Computed values

HSE06 gives an O vacancy with added F near the interface of amorphous SiO2 on amorphous InGaZnO4 (3.1 Å into the amorphous InGaZnO4 from interface 2) (remark: one site in one model; not checked against measurements) a detachment energy of fluorine as a free atom, with the charge state staying at +1 of 5.48 eV and a dissociation energy for release of a free F atom, EF = E_CBM of a-InGaZnO₄ of 5.12 eV.

r²SCAN predicts that V_O with added F near the a-Al₂O₃/a-InGaZnO₄ interface (2.0 Å from interface 1 on the amorphous Al₂O₃ side) (remark: one site in one model; not checked against measurements) has a detachment energy of fluorine as a free atom, with the charge state staying at +1 of 7.06 eV.